DFT results

According to ωB97X-D3(BJ), the transition state of the gas-phase reaction Hf(CH3O)(MeCp)2(CH3) + B(OH)(OSiH3)2 → Hf(OB(OSiH3)2)(CH3O)(MeCp)(CH3) + MeCpH (singlet path; second reactant: a molecular model of boron's hydroxyl; surface modeled: silica; MeCpH: 1-methylcyclopentadiene) has a Hf···C separation in the bond undergoing cleavage of 2.64 Å, an order of the breaking hafnium-carbon bond from Mayer analysis of 0.67, a H···O separation in the bond undergoing cleavage of 1.27 Å, an order of the breaking hydrogen-oxygen bond from Mayer analysis of 0.30, an incipient Hf–O bond distance of 2.15 Å and a Mayer bond order of the incipient Hf···O bond of 0.46. At the ωB97X-D3(BJ) level, gaseous HfMe3 (name: trimethylhafnium) shows a Hf–C distance (center to ligand) of 2.211 Å and a C-Hf-C bond angle of 115 deg. According to ωB97X-D3(BJ), the product complex of the gas-phase reaction HfCpCl3 + SiH(OSiH3)3 → Hf(Si(OSiH3)3)Cl3 + CpH (singlet; second reactant: a molecular model of a hydride; surface modeled: silica) has a Hf–C separation for the bond that undergoes scission in the reaction of 2.94 Å, a Mayer bond index of the Hf-C bond that the reaction cleaves of 0.36, a H–Si separation for the bond that undergoes scission in the reaction of 2.99 Å, a Mayer bond index of the H-Si bond that the reaction cleaves of 0.00, a r(Hf–Si) for the bond made in the reaction of 2.62 Å and a Mayer bond order of the new Hf–Si bond made by the reaction of 0.84. According to ωB97X-D3(BJ), the gas-phase reaction Hf(CH3)2Cp2 + cyclo[OSiH2OSiH2] → Hf(OSiH2OSiH2CH3)(CH3)Cp2 (second reactant: a molecular model of a siloxane ring of two Si; surface modeled: silica) has a first reactant's reacting Hf–C bond length of 2.25 Å, a Mayer bond order of the reacting Hf-C bond in the first reactant of 1.07, a Hirshfeld charge of Hf in the first reactant of 0.53 e, a bond distance d(Si–O) (reactant 2, reacting bond) of 1.68 Å, a Mayer bond order of the second reactant's reacting silicon–oxygen bond of 1.06 and a Hirshfeld partial charge on Si at the reaction site of the second reactant of 0.5 e. At the ωB97X-D3(BJ) level, the gas-phase reaction HfCpCl3 + SiF(OSiH3)3 → HfCl3F + Si(OSiH3)3(cyclo[CHCHCHCHCH]) (second reactant: a molecular model of a fluoride; surface modeled: silica) shows a first reactant's reacting Hf–C bond length of 2.47 Å, a Mayer bond order of the reacting Hf-C bond in the first reactant of 1.82, a Hirshfeld charge of Hf in the first reactant of 0.56 e, a bond distance d(Si–F) (reactant 2, reacting bond) of 1.58 Å, a Mayer bond order of the second reactant's reacting silicon–fluorine bond of 1.22 and a Hirshfeld partial charge on Si at the reaction site of the second reactant of 0.63 e. According to ωB97X-D3(BJ), the gas-phase reaction Hf(CH3)2Cp2 + HOSiH2OSiH2OH → Hf(OSiH2OSiH2OH)(CH3)Cp2 + CH4 (second reactant: a molecular model of a pair of neighbouring silanols; surface modeled: silica) has a first reactant's reacting Hf–C bond length of 2.25 Å, a Mayer bond order of the reacting Hf-C bond in the first reactant of 1.07, a Hirshfeld charge of Hf in the first reactant of 0.53 e, a bond distance d(H–O) (reactant 2, reacting bond) of 0.97 Å and a Mayer bond order of the second reactant's reacting hydrogen–oxygen bond of 0.93. According to ωB97X-D3(BJ), gaseous HfMeCl3 (name: trichloro(methyl)hafnium) has a d(Hf–C) of 2.176 Å, a Hf–Cl distance (center to ligand) of 2.328 Å, a C–Hf–Cl interatomic angle of 106 deg and a Cl-Hf-Cl bond angle of 113 deg.